We ran DFT-r2SCAN on Rb2Ti3O7 [C2/m] and found that its average volume per atom is 15.8 Å³/atom.